Relaxed structures from a DFT study of interstitial Ge near the interface of HfO2/SiO2 on Si0.75Ge0.25(001) strained to Si

They can include metastable forms and reference structures, such as a clean host or a free molecule. Learned potentials proposed many of the starting structures, and made any amorphous part.

A periodic cell (Ge23H4Hf33O130Si100, charge +2), relaxed in r2SCAN:
290
Lattice="10.8885 0 0 0 10.8885 0 1.0626 -0.3853 38.1647" pbc="T T T"
O 2.789 2.771 0.039
O 8.332 8.147 0.085
Si 4.009 3.86 0.232
Si 9.424 9.351 0.188
Si 4.13 9.484 0.327
Si 1.588 1.699 0.367
Si 7.226 6.995 0.392
Si 2.026 7.233 0.448
Si 7.468 1.814 0.507
Si 9.114 3.578 0.504
Si 0.2 8.244 1.533
Ge 2.858 0.093 1.613
Si 5.654 2.808 1.615
Si 3.047 5.529 1.649
Ge 5.615 8.199 1.63
Si 8.48 0.082 1.67
Ge 8.313 5.422 1.744
Ge 0.056 2.761 1.756
Si 4.296 1.431 2.988
Ge 1.532 4.226 3.007
Si 9.805 6.829 2.98
Si 1.522 9.57 3.015
Ge 7.012 9.63 3.004
Si 6.909 4.128 3.137
Si 4.338 6.839 3.111
Si 9.754 1.32 3.191
Si 5.612 0.071 4.399
Si 8.333 2.743 4.436
Ge 2.924 2.782 4.389
Si 0.196 5.541 4.446
Si 2.909 8.222 4.386
Ge 8.402 8.19 4.377
Si 0.25 -0.001 4.499
Si 5.645 5.503 4.522
Si 1.581 1.407 5.828
Si 6.976 1.397 5.773
Si 4.256 4.145 5.807
Si 9.722 4.128 5.787
Si 1.566 6.877 5.772
Si 7.033 6.859 5.838
Si 4.277 9.579 5.785
Si 9.74 9.552 5.798
Ge 8.354 0.034 7.157
Si 2.958 0.072 7.182
Ge 5.607 2.747 7.159
Si 11.086 2.77 7.174
Ge 2.904 5.514 7.184
Si 8.4 5.501 7.184
Si 5.651 8.226 7.179
Ge 11.069 8.175 7.185
Si 9.732 1.402 8.543
Si 4.289 1.398 8.599
Si 1.538 4.135 8.562
Ge 6.994 4.147 8.556
Si 9.718 6.826 8.61
Si 4.313 6.852 8.563
Ge 1.566 9.594 8.558
Si 7.004 9.564 8.574
Si 11.031 0.029 9.923
Si 5.685 0.055 9.945
Si 2.943 2.82 9.91
Ge 8.352 2.727 9.964
Si 5.628 5.497 9.958
Si 11.09 5.475 9.96
Ge 2.958 8.204 9.972
Si 8.356 8.211 9.953
Si 1.55 1.421 11.142
Si 9.698 4.14 11.296
Si 1.555 6.832 11.338
Si 6.983 6.856 11.299
Si 4.371 9.587 11.302
Si 6.996 1.367 11.408
Si 4.304 4.138 11.367
Si 9.689 9.569 11.364
Ge 2.955 0.131 12.518
Ge 11.051 2.681 12.553
Ge 8.332 5.502 12.703
Si 2.97 5.555 12.712
Si 11.089 8.204 12.691
Si 8.329 -0.002 12.81
Si 5.654 2.753 12.771
Ge 5.679 8.213 12.762
Ge 1.557 4.092 13.892
Si 1.643 9.617 13.881
Si 4.284 1.349 14.087
Si 9.766 1.339 14.072
Si 9.74 6.872 14.091
Si 6.983 4.124 14.162
Si 4.233 6.925 14.194
Ge 7.028 9.546 14.364
Si 2.634 2.519 15.236
Si 10.916 5.232 15.243
Si 0.542 0.193 15.307
Si 8.709 2.991 15.321
Si 3.251 8.78 15.357
Si 5.045 10.434 15.415
Si 5.837 5.77 15.454
Si 8.244 7.851 15.638
O 1.564 1.393 15.754
O 9.813 4.121 15.811
O 7.054 6.769 15.894
H 0.799 5.841 16.347
O 3.068 3.325 16.576
O 8.161 2.213 16.651
O 11.178 10.251 16.708
H 5.281 -0.021 16.822
O 2.458 8.641 16.82
O 5.125 5.401 16.875
O 8.886 8.085 17.138
Si 1.263 9.36 17.674
Si 2.59 3.389 18.117
O 6.457 3.527 18.087
Si 7.854 2.711 18.157
O 1.061 3.971 18.23
O 10.025 5.909 18.163
Si 5.306 4.645 18.28
Si 9.78 7.498 18.365
O 11.208 8.255 18.39
O 2.688 1.906 18.732
O 9.216 3.466 18.66
O 3.816 4.229 18.802
Si 10.496 4.485 18.796
O 1.96 10.26 18.827
O 7.481 1.47 19.101
O 5.943 5.572 19.454
Si 2.064 0.756 19.656
O 9.002 7.723 19.806
O 0.563 1.278 20.029
O 6.681 10.051 20.13
Si 7.543 0.529 20.393
O 10.725 4.726 20.374
O 9.133 0.232 20.619
O 2.923 0.564 21.013
Si 6.375 5.162 20.959
Si 10.403 1.017 21.2
O 7.823 4.519 21.255
Si 9.189 7.97 21.395
Hf 6 8.768 21.434
O 5.278 4.124 21.593
O 6.361 6.628 21.684
O 7.067 1.205 21.779
O 3.249 5.732 21.834
O 10.342 8.945 21.779
Hf 9.716 4.447 21.968
O 10.035 2.396 22.06
O 4.158 8.205 22.095
O 7.835 8.535 22.215
O 2.829 3.125 22.322
Si 3.884 4.334 22.346
O 9.325 6.56 22.255
O 1.55 7.68 22.309
O 11.089 0.276 22.477
Si 3.008 7.155 22.54
O 5.411 10.238 22.713
Hf 3.123 1.014 22.913
O 11.286 4.796 23.307
Hf 0.697 9.219 23.277
O 2.593 9.939 23.447
Hf 7.566 6.594 23.48
Hf 6.571 0.828 23.653
O 4.885 1.921 23.716
O 1.596 1.801 23.916
O 3.842 4.553 24.015
O 6.457 4.965 23.997
Hf 10.437 1.529 24.086
O 8.851 4.835 24.117
O 8.405 1.954 24.162
O 3.33 7.162 24.221
O 5.873 7.566 24.23
Hf 1.84 3.813 24.325
Hf 4.448 9.153 24.257
O 11.456 7.808 24.817
Hf 10.423 6.01 24.876
O 8.719 7.42 24.939
O 10.634 10.592 24.878
O 6.218 10.12 25.027
Hf 5.029 5.887 25.15
O 3.71 0.317 25.224
Hf 7.507 3.574 25.166
O 10.987 3.057 25.416
O 1.367 5.459 25.633
O 6.565 1.643 25.687
Hf 4.526 2.18 25.84
O 2.705 3.006 26.082
O 5.585 3.98 26.124
Hf 2.143 7.299 26.154
O 3.706 8.746 26.177
O 6.69 6.246 26.498
O 3.748 5.987 26.691
O 8.617 9.74 26.668
O 9.779 5.969 26.765
Hf 6.842 -0.261 26.867
Hf 8.298 7.55 26.916
Hf 10.53 10.411 26.919
O 1.449 0.764 27.018
O 1.264 9.097 27.018
Hf 3.02 10.46 27.029
O 7.989 3.725 27.071
O 9.924 1.437 27.189
Hf 0.931 2.707 27.29
O 4.665 0.903 27.514
O 6.5 8.796 27.676
Hf 6.497 4.884 28.044
O 1.925 6.879 28.235
O 9.96 7.899 28.2
O 7.251 1.105 28.335
O 10.379 3.883 28.373
Hf 8.865 2.467 28.516
O 2.209 3.793 28.526
Hf 3.368 5.466 28.643
O 4.871 3.671 28.663
O 8.011 6.128 28.72
Hf 9.943 5.827 28.899
O 5.212 6.368 29.01
O 2.741 9.684 29.001
O 10.604 10.304 29.027
Hf 0.813 8.482 29.121
Hf 5.583 1.862 29.323
O 0.915 1.831 29.535
Hf 5.797 8.298 29.485
O 7.278 3.422 29.563
O 5.399 10.426 29.79
O 3.721 1.467 30.066
O 11.063 6.901 30.299
O 9.259 1.843 30.431
Hf 2.342 2.916 30.353
O 7.397 8.196 30.506
O 2.883 5.154 30.604
Hf 3.596 10.328 30.613
Hf 10.867 0.447 30.733
O 9.534 4.631 30.932
O 4.386 8.388 30.975
O 0.903 9.318 31.049
O 5.838 2.434 31.394
Hf 7.922 3.178 31.53
O 1.928 0.822 31.769
O 1.074 3.658 31.835
Si 10.583 4.461 32.132
Si 7.707 8.352 32.076
O 3.505 3.357 32.248
O 7.029 4.847 32.231
Hf 11.141 7.827 32.274
O 9.842 0.039 32.428
O 9.15 7.765 32.375
O 2.405 7.181 32.526
O 7.429 9.88 32.508
Hf 2.536 5.165 32.559
Si 4.829 2.548 32.662
O 7.78 1.658 32.797
O 11.275 5.755 32.829
O 3.267 9.792 32.762
O 6.466 7.513 32.857
Hf 4.163 7.942 32.968
Si 8.377 0.195 33.083
Si 2.753 0.397 33.113
O 4.236 1.096 33.102
O 9.764 3.521 33.219
O 4.7 5.885 33.172
Si 6.37 5.865 33.253
O 5.416 3.267 34.015
O 11.142 8.771 34.045
O 1.927 0.565 34.467
O 7.235 5.8 34.638
O 8.237 0.022 34.715
Si 9.947 3.355 34.864
O 2.472 5.3 34.855
O 3.573 7.843 34.937
O 11.491 2.73 35.178
O 3.395 2.49 35.436
O 8.736 2.476 35.421
O 9.699 4.859 35.414
O 9.306 7.421 35.386
Si 5.081 2.726 35.518
Si 10.709 8.256 35.495
Si 1.901 1.726 35.574
Si 8.533 6.015 35.608
Si 2.536 6.834 35.562
Si 7.779 1.186 35.731
O 6.157 1.522 35.714
O 1.024 7.217 35.902
Ge 2.269 4.383 36.53
O 5.281 3.796 36.739
O 10.709 9.322 36.744
O 1.871 1.111 37.056
O 7.912 5.946 37.102
O 2.919 6.121 37.051
O 8.113 0.741 37.232
H 10.644 3.606 37.322
H 5.813 9.675 37.271
O 4.038 8.024 38.012

A periodic cell (Ge23H4Hf33O130Si100, charge +2), relaxed in r2SCAN:
290
Lattice="10.8885 0 0 0 10.8885 0 1.0626 -0.3853 38.1647" pbc="T T T"
O 2.813 2.706 0.08
O 8.325 8.107 0.064
Si 9.464 9.267 0.217
Si 4.041 3.764 0.29
Si 4.048 9.344 0.295
Si 1.561 1.697 0.372
Si 7.197 6.982 0.404
Si 1.947 7.05 0.378
Si 7.497 1.769 0.517
Si 9.128 3.538 0.51
Ge 2.804 0.006 1.562
Si 3.048 5.457 1.645
Si 0.212 8.142 1.554
Ge 5.583 8.165 1.645
Si 8.498 0.021 1.666
Si 5.671 2.712 1.657
Ge 8.282 5.371 1.726
Ge 10.936 2.728 1.796
Si 4.274 1.323 2.97
Ge 1.545 4.174 3.025
Si 9.78 6.759 2.983
Si 1.507 9.502 3.016
Ge 7.01 9.584 3.001
Si 6.906 4.071 3.148
Si 4.321 6.775 3.109
Si 9.752 1.264 3.203
Si 5.601 0.007 4.403
Ge 2.921 2.701 4.381
Si 8.333 2.691 4.445
Si 0.189 5.483 4.45
Ge 8.389 8.131 4.377
Si 2.904 8.165 4.388
Si 5.634 5.447 4.523
Si 0.243 10.825 4.504
Si 1.577 1.345 5.832
Si 6.963 1.347 5.771
Si 4.247 4.079 5.799
Si 9.722 4.072 5.796
Si 1.554 6.827 5.773
Si 7.023 6.803 5.842
Si 4.273 9.515 5.791
Si 9.728 9.495 5.799
Si 2.957 0.017 7.184
Ge 8.344 -0.016 7.153
Ge 5.601 2.697 7.162
Si 11.087 2.714 7.179
Si 8.398 5.45 7.185
Ge 2.895 5.457 7.175
Ge 11.061 8.126 7.189
Si 5.646 8.169 7.186
Si 9.726 1.351 8.541
Si 4.284 1.349 8.601
Si 1.534 4.085 8.565
Ge 6.99 4.099 8.556
Si 4.304 6.796 8.56
Si 9.713 6.778 8.612
Ge 1.56 9.545 8.559
Si 6.998 9.516 8.576
Si 5.683 0.01 9.947
Si 11.028 -0.016 9.923
Si 2.941 2.774 9.913
Ge 8.35 2.682 9.963
Si 5.624 5.449 9.957
Si 11.088 5.431 9.962
Ge 2.954 8.155 9.969
Si 8.353 8.167 9.954
Si 1.546 1.377 11.143
Si 9.694 4.097 11.295
Si 1.553 6.79 11.34
Si 6.976 6.815 11.297
Si 4.365 9.544 11.3
Si 6.994 1.325 11.408
Si 4.302 4.094 11.368
Si 9.687 9.527 11.365
Ge 2.952 0.09 12.519
Ge 11.049 2.643 12.552
Si 2.971 5.517 12.712
Ge 8.33 5.465 12.7
Si 11.09 8.168 12.693
Si 8.33 -0.039 12.811
Si 5.655 2.714 12.771
Ge 5.675 8.175 12.759
Ge 1.555 4.056 13.889
Si 1.639 9.582 13.888
Si 4.283 1.313 14.086
Si 9.765 1.306 14.075
Si 9.738 6.838 14.088
Si 6.98 4.091 14.161
Si 4.229 6.893 14.195
Ge 7.025 9.51 14.36
Si 2.636 2.489 15.232
Si 10.917 5.201 15.238
Si 0.543 0.168 15.311
Si 8.711 2.966 15.316
Si 5.839 5.744 15.45
Si 3.252 8.75 15.361
Si 5.046 10.401 15.414
Si 8.244 7.822 15.633
O 1.566 1.366 15.763
O 9.816 4.093 15.817
O 7.059 6.735 15.903
H 0.8 5.811 16.343
O 3.074 3.305 16.571
O 8.164 2.198 16.656
O 11.181 10.233 16.719
H 5.282 -0.056 16.823
O 2.467 8.625 16.835
O 5.122 5.385 16.875
O 8.887 8.067 17.137
Si 1.268 9.343 17.679
Si 2.6 3.373 18.11
O 6.476 3.535 18.101
Si 7.865 2.707 18.154
O 1.072 3.959 18.236
O 10.026 5.896 18.166
Si 5.311 4.639 18.279
Si 9.784 7.486 18.36
O 11.213 8.238 18.399
O 2.695 1.89 18.727
O 9.23 3.451 18.671
O 3.824 4.209 18.805
Si 10.507 4.475 18.792
O 1.956 10.243 18.844
O 7.485 1.468 19.099
O 5.935 5.576 19.458
Si 2.064 0.749 19.652
O 9.01 7.718 19.808
O 0.567 1.283 20.03
O 6.688 10.057 20.135
Si 7.549 0.536 20.392
O 10.734 4.726 20.373
O 9.137 0.239 20.631
O 2.921 0.573 21.017
Si 6.374 5.174 20.959
Si 10.408 1.028 21.2
O 7.825 4.541 21.266
Si 9.199 7.979 21.392
Hf 6.004 8.778 21.433
O 5.285 4.134 21.606
O 6.356 6.639 21.687
O 7.071 1.223 21.774
O 3.258 5.748 21.844
O 10.347 8.959 21.783
Hf 9.722 4.461 21.961
O 10.04 2.408 22.063
O 4.16 8.226 22.105
O 7.841 8.54 22.213
O 2.827 3.145 22.329
O 9.34 6.574 22.265
O 1.554 7.695 22.321
Si 3.889 4.348 22.353
O 11.097 0.292 22.482
Si 3.013 7.172 22.546
O 5.415 10.257 22.708
Hf 3.123 1.032 22.908
O 11.287 4.813 23.31
Hf 0.702 9.239 23.278
Hf 7.572 6.609 23.474
O 2.598 9.96 23.459
Hf 6.571 0.853 23.642
O 4.886 1.944 23.711
O 1.599 1.818 23.923
O 3.848 4.566 24.025
O 6.461 4.986 24.01
Hf 10.439 1.549 24.084
O 8.854 4.855 24.125
O 8.408 1.976 24.164
O 3.337 7.177 24.227
O 5.88 7.585 24.23
Hf 1.84 3.832 24.325
Hf 4.459 9.175 24.255
O 11.457 7.837 24.827
Hf 10.428 6.036 24.87
O 8.715 7.439 24.944
O 10.629 10.612 24.884
O 6.235 10.146 25.015
O 3.728 0.344 25.232
Hf 7.512 3.598 25.168
Hf 5.032 5.912 25.154
O 10.987 3.074 25.42
O 1.368 5.483 25.632
O 6.566 1.673 25.686
Hf 4.528 2.216 25.833
O 2.704 3.03 26.087
O 5.59 4.01 26.141
Hf 2.152 7.324 26.152
O 3.707 8.774 26.172
O 6.682 6.293 26.521
O 3.756 6.014 26.696
O 8.619 9.745 26.69
Hf 6.858 -0.219 26.85
O 9.779 5.999 26.764
Hf 8.308 7.567 26.921
Hf 10.538 10.428 26.919
O 1.453 0.786 27.024
O 1.282 9.127 27.029
Hf 3.037 10.493 27.029
O 7.986 3.765 27.076
O 9.918 1.449 27.193
Hf 0.937 2.733 27.291
O 4.661 0.96 27.525
O 6.429 8.878 27.676
Hf 6.498 4.928 28.058
O 1.94 6.911 28.233
O 9.983 7.922 28.2
O 7.242 1.128 28.345
O 10.379 3.909 28.368
Hf 8.857 2.498 28.5
O 2.205 3.844 28.517
O 4.866 3.734 28.693
Hf 3.388 5.504 28.653
O 8.03 6.147 28.73
Hf 9.962 5.857 28.899
O 5.21 6.449 29.035
O 2.804 9.706 29.008
O 10.624 10.324 29.034
Hf 0.843 8.507 29.113
Hf 5.575 1.891 29.337
O 0.933 1.877 29.52
Hf 5.739 8.406 29.48
O 7.265 3.434 29.556
O 5.359 10.514 29.857
O 3.703 1.525 30.072
Hf 2.349 2.982 30.342
O 11.095 6.937 30.298
O 9.269 1.888 30.42
O 7.409 8.35 30.391
O 2.896 5.179 30.606
Hf 10.887 0.501 30.708
Hf 3.539 10.402 30.665
O 9.518 4.666 30.92
O 0.997 9.362 31.036
O 4.385 8.481 31.081
O 5.829 2.505 31.425
Hf 7.921 3.205 31.512
O 1.939 0.845 31.772
O 1.024 3.695 31.812
Si 7.753 8.501 31.954
Si 10.534 4.501 32.142
O 7.074 4.95 32.122
O 9.186 7.888 32.249
O 3.491 3.426 32.284
Hf 11.164 7.905 32.261
O 9.902 0.093 32.406
O 7.474 10.005 32.435
O 2.413 7.202 32.517
Hf 2.399 5.162 32.558
Si 4.814 2.603 32.696
O 6.562 7.632 32.749
O 7.83 1.722 32.803
O 11.233 5.811 32.811
O 3.189 9.834 32.938
Hf 4.07 8.037 33.018
Si 8.445 0.265 33.073
O 4.221 1.125 33.059
Si 6.573 6.025 33.144
Si 2.711 0.487 33.174
O 9.75 3.602 33.263
O 4.905 6.013 33.367
O 11.139 8.819 34.04
O 5.417 3.284 34.066
O 1.863 0.765 34.477
O 2.678 5.235 34.645
O 7.308 5.879 34.573
O 8.356 0.047 34.691
Si 9.98 3.437 34.926
O 3.505 7.511 35.078
O 11.529 2.909 35.225
Ge 4.67 5.765 35.343
O 8.777 2.509 35.441
O 9.207 7.54 35.353
O 3.483 2.454 35.504
O 9.679 4.937 35.455
Si 10.673 8.254 35.469
O 6.214 1.418 35.606
Si 1.928 1.916 35.629
Si 5.122 2.625 35.564
Si 8.545 6.093 35.634
Si 2.284 6.501 35.641
Si 7.848 1.187 35.721
O 11.688 6.994 35.7
O 5.485 3.613 36.814
O 10.822 9.226 36.769
O 1.816 1.218 37.072
O 2.65 5.908 37.098
O 7.832 6.011 37.078
O 8.141 0.728 37.221
H 5.733 9.521 37.227
H 10.681 3.553 37.34
O 4.028 7.816 37.96

A periodic cell (Ge23H4Hf33O130Si100, charge +2), relaxed in r2SCAN:
290
Lattice="10.8885 0 0 0 10.8885 0 1.0626 -0.3853 38.1647" pbc="T T T"
O 2.78 2.793 0.044
O 8.348 8.098 0.076
Si 4.016 3.856 0.228
Si 9.449 9.294 0.227
Si 1.581 1.726 0.343
Si 4.117 9.455 0.313
Si 7.217 6.971 0.4
Si 2.046 7.166 0.406
Si 7.413 1.744 0.538
Si 9.05 3.481 0.547
Si 0.222 8.177 1.536
Ge 2.835 0.077 1.579
Si 5.621 2.771 1.635
Ge 5.603 8.179 1.629
Si 8.47 0.028 1.677
Ge 8.299 5.384 1.736
Si 3.063 5.506 1.654
Ge 0.048 2.736 1.763
Si 4.27 1.389 2.99
Ge 1.531 4.208 3.003
Si 9.8 6.784 2.98
Si 1.526 9.54 3.002
Ge 7.006 9.587 3.017
Si 6.898 4.086 3.139
Si 4.34 6.813 3.118
Si 9.746 1.284 3.188
Si 5.6 0.039 4.399
Ge 2.907 2.75 4.388
Si 8.331 2.711 4.436
Ge 8.398 8.146 4.38
Si 2.912 8.2 4.385
Si 0.245 -0.039 4.491
Si 0.193 5.508 4.451
Si 5.645 5.472 4.524
Si 1.57 1.374 5.827
Si 6.967 1.368 5.77
Si 4.247 4.114 5.802
Si 9.719 4.096 5.79
Si 7.03 6.824 5.846
Si 1.562 6.855 5.768
Si 9.735 9.518 5.795
Si 4.274 9.55 5.791
Si 2.953 0.046 7.182
Ge 8.349 0.006 7.152
Ge 5.602 2.721 7.157
Si 11.081 2.739 7.176
Ge 2.9 5.489 7.18
Si 8.4 5.469 7.188
Ge 11.066 8.149 7.186
Si 5.649 8.197 7.183
Si 9.725 1.375 8.543
Si 4.284 1.375 8.598
Si 1.534 4.11 8.56
Ge 6.989 4.12 8.556
Si 4.308 6.825 8.563
Si 9.716 6.8 8.611
Si 7.001 9.539 8.575
Ge 1.561 9.57 8.559
Si 5.683 0.032 9.944
Si 11.027 0.006 9.923
Si 2.94 2.798 9.91
Ge 8.348 2.702 9.964
Si 5.625 5.472 9.957
Si 11.088 5.452 9.961
Ge 2.955 8.181 9.971
Si 8.354 8.187 9.953
Si 1.546 1.399 11.141
Si 9.694 4.118 11.295
Si 1.553 6.811 11.338
Si 6.979 6.834 11.299
Si 4.367 9.566 11.3
Si 6.992 1.345 11.409
Si 4.301 4.116 11.368
Si 9.687 9.547 11.364
Ge 2.952 0.111 12.518
Ge 11.049 2.662 12.552
Si 2.969 5.537 12.712
Ge 8.329 5.482 12.702
Si 11.089 8.185 12.692
Si 8.328 -0.021 12.81
Si 5.653 2.734 12.771
Ge 5.676 8.194 12.76
Ge 1.554 4.075 13.889
Si 1.64 9.6 13.883
Si 4.281 1.332 14.086
Si 9.763 1.322 14.073
Si 9.738 6.854 14.089
Si 6.979 4.107 14.164
Si 4.229 6.911 14.194
Ge 7.026 9.527 14.362
Si 2.633 2.505 15.234
Si 10.915 5.216 15.241
Si 0.54 0.18 15.309
Si 8.709 2.977 15.321
Si 3.251 8.767 15.359
Si 5.044 10.419 15.413
Si 5.835 5.759 15.452
Si 8.244 7.837 15.636
O 1.562 1.38 15.754
O 9.813 4.106 15.81
O 7.056 6.751 15.895
H 0.8 5.826 16.343
O 3.068 3.317 16.572
O 8.165 2.202 16.656
O 11.178 10.242 16.711
H 5.282 -0.036 16.82
O 2.462 8.637 16.826
O 5.115 5.401 16.873
O 8.887 8.078 17.134
Si 1.265 9.354 17.678
Si 2.594 3.383 18.114
O 6.468 3.541 18.076
Si 7.858 2.714 18.156
O 1.066 3.969 18.23
O 10.024 5.905 18.16
Si 5.308 4.647 18.277
Si 9.781 7.494 18.362
O 11.211 8.247 18.391
O 2.689 1.899 18.726
O 9.222 3.462 18.663
O 3.821 4.22 18.801
Si 10.501 4.484 18.794
O 1.956 10.255 18.835
O 7.47 1.481 19.105
O 5.94 5.577 19.452
Si 2.063 0.756 19.656
O 9.004 7.726 19.803
O 0.565 1.285 20.029
O 6.679 10.062 20.133
Si 7.542 0.54 20.395
O 10.729 4.732 20.372
O 9.133 0.245 20.615
O 2.923 0.573 21.014
Si 6.377 5.176 20.957
Si 10.402 1.03 21.198
O 7.825 4.535 21.254
Si 9.195 7.981 21.391
Hf 6.001 8.782 21.439
O 5.283 4.137 21.596
O 6.362 6.642 21.68
O 7.071 1.217 21.781
O 3.255 5.748 21.837
O 10.349 8.957 21.771
Hf 9.719 4.461 21.965
O 10.036 2.409 22.057
O 4.157 8.223 22.094
O 7.841 8.548 22.212
O 2.833 3.141 22.323
Si 3.888 4.349 22.348
O 9.331 6.574 22.255
O 1.551 7.692 22.316
O 11.084 0.289 22.479
Si 3.011 7.171 22.542
O 5.412 10.255 22.715
Hf 3.127 1.029 22.912
O 11.288 4.812 23.304
Hf 0.699 9.235 23.277
O 2.593 9.956 23.449
Hf 7.569 6.61 23.476
Hf 6.574 0.845 23.654
O 4.889 1.939 23.715
O 1.598 1.816 23.912
O 3.846 4.569 24.017
O 6.459 4.984 23.998
Hf 10.439 1.546 24.085
O 8.854 4.854 24.117
O 8.408 1.973 24.162
O 3.335 7.18 24.223
O 5.876 7.586 24.223
Hf 1.841 3.829 24.323
Hf 4.449 9.173 24.26
O 11.459 7.831 24.822
Hf 10.428 6.032 24.869
O 8.722 7.442 24.933
O 10.639 10.611 24.881
O 6.222 10.139 25.029
Hf 5.03 5.908 25.15
O 3.715 0.336 25.224
Hf 7.511 3.595 25.165
O 10.992 3.074 25.415
O 1.37 5.479 25.629
O 6.569 1.664 25.686
Hf 4.529 2.203 25.836
O 2.708 3.025 26.079
O 5.589 4.002 26.126
Hf 2.147 7.318 26.159
O 3.709 8.767 26.18
O 6.691 6.274 26.496
O 3.752 6.01 26.695
O 8.622 9.764 26.665
O 9.783 5.996 26.76
Hf 6.849 -0.233 26.865
Hf 8.304 7.574 26.91
Hf 10.535 10.432 26.92
O 1.454 0.785 27.021
O 1.272 9.121 27.024
Hf 3.026 10.482 27.032
O 7.994 3.751 27.07
O 9.927 1.458 27.19
Hf 0.937 2.729 27.29
O 4.67 0.931 27.513
O 6.506 8.825 27.678
Hf 6.5 4.912 28.04
O 1.923 6.899 28.24
O 9.968 7.927 28.195
O 7.256 1.132 28.334
O 10.384 3.91 28.366
Hf 8.871 2.493 28.514
O 2.215 3.814 28.521
O 4.875 3.706 28.665
Hf 3.374 5.488 28.653
O 8.018 6.154 28.712
Hf 9.949 5.854 28.891
O 5.217 6.403 29.014
O 2.748 9.716 29.009
O 10.61 10.33 29.03
Hf 0.819 8.51 29.122
Hf 5.586 1.892 29.321
O 0.914 1.861 29.536
Hf 5.809 8.329 29.485
O 7.278 3.445 29.557
O 5.408 10.465 29.795
O 3.723 1.502 30.059
O 11.058 6.933 30.305
O 9.26 1.868 30.432
Hf 2.343 2.949 30.356
O 7.41 8.204 30.508
O 2.876 5.168 30.603
Hf 3.603 10.372 30.619
Hf 10.871 0.475 30.733
O 9.526 4.657 30.91
O 4.4 8.431 30.976
O 0.906 9.346 31.053
O 5.834 2.476 31.395
Hf 7.912 3.199 31.524
O 1.936 0.848 31.762
O 1.063 3.679 31.839
Si 10.572 4.487 32.11
Si 7.71 8.378 32.078
O 7.029 4.879 32.218
O 3.5 3.387 32.257
Hf 11.152 7.849 32.268
O 9.845 0.051 32.434
O 9.162 7.824 32.408
O 2.413 7.206 32.494
O 7.418 9.908 32.492
Hf 2.521 5.185 32.582
Si 4.832 2.586 32.674
O 7.781 1.675 32.787
O 11.247 5.781 32.816
O 3.257 9.823 32.78
O 6.473 7.535 32.859
Hf 4.16 7.974 32.945
Si 8.373 0.212 33.077
Si 2.756 0.44 33.119
O 4.247 1.121 33.082
O 9.737 3.545 33.194
O 4.698 5.916 33.185
Si 6.366 5.886 33.246
O 5.427 3.305 34.02
O 11.245 8.702 34.101
O 1.924 0.667 34.458
O 7.253 5.809 34.623
O 8.231 0.031 34.707
Si 9.925 3.333 34.826
O 2.357 5.369 34.777
O 3.621 7.88 34.949
O 11.495 2.817 35.168
O 8.711 2.481 35.395
O 9.726 4.855 35.41
O 9.349 7.391 35.407
O 3.423 2.546 35.46
Si 5.077 2.766 35.533
Si 10.753 8.209 35.53
Si 1.949 1.836 35.572
Si 8.525 6.012 35.61
Si 2.675 6.796 35.565
Si 7.746 1.189 35.722
O 6.134 1.519 35.676
O 1.06 7.091 35.961
Ge 1.179 5.007 36.451
O 5.398 3.776 36.772
O 10.787 9.254 36.779
O 1.842 1.195 37.042
O 2.926 6.039 37.035
O 7.915 5.925 37.098
O 8.09 0.744 37.221
H 10.46 3.346 37.3
H 5.816 9.64 37.262
O 4.041 7.982 37.982
